## VZn₅Ag₂ (space group I4/mmm, tetragonal)
PET-OMat-S (machine-learned potential) results
VRH shear modulus G: 41.35 GPa
VRH-averaged elastic modulus E: 108.0 GPa
c11: 128.7 GPa
c12: 80.25 GPa
c13: 71.34 GPa
c33: 132.1 GPa

## GaOBr (space group Pmmn)
r²SCAN+D3(BJ) results
VRH shear modulus G: 27.79 GPa
VRH-averaged elastic modulus E: 69.40 GPa
ν_VRH: 0.249

## Ru₂RhNiAl₄ (space group P4mm, tetragonal)
HSE06 results
VRH shear modulus G: 123.3 GPa
VRH-averaged elastic modulus E: 308.2 GPa
c11: 369.9 GPa
c12: 122.4 GPa
c13: 119.6 GPa
c33: 387.0 GPa

## Mg₂ZrPbO₆ (space group R3, rhombohedral), at the lattice parameters of Mg₂ZrSnO₆
r²SCAN results
VRH shear modulus G: 83.21 GPa
VRH-averaged elastic modulus E: 214.9 GPa
c11: 306.1 GPa
c12: 144.9 GPa
c13: 107.2 GPa